{"formula": "K3SbS2F4", "sg": "#1", "xc": "r²SCAN+rVV10", "formation energy from the elements [eV per atom]": -2.16}
{"formula": "K3P7S19", "sg": "#4", "xc": "r²SCAN+rVV10", "net magnetic moment μ [Bohr magnetons per atom]": 0.00}
{"formula": "Cu4CrTeBr6", "sg": "I-4m2", "xc": "r²SCAN+U", "net magnetic moment μ [Bohr magnetons per atom]": 0.32}
{"formula": "clinopyroxene CaCoSi2O6", "xc": "r²SCAN+U+rVV10", "crystallographic density D_x [g/cm3]": 3.79, "signed distance to the hull of all other phases (positive above) [meV/atom]": -19}
{"formula": "AuTaN2", "sg": "#166", "xc": "r²SCAN+rVV10", "atomic volume [Å³ per atom]": 13.2}
{"formula": "CoMnO2", "sg": "#33", "xc": "r²SCAN+U+rVV10", "highest magnetic moment on any atom [Bohr magnetons]": 3.99, "magnetization [T]": 0.47, "energy change from FM to the most stable non-FM ordering [meV per magnetic atom]": -117}
{"formula": "BiIrF6", "sg": "#166", "xc": "HSE06", "calculated direct band gap [eV]": 3.20}
{"formula": "YbTa4Ge4", "sg": "#2", "xc": "r2SCAN", "formation energy from the elements [eV per atom]": -0.46}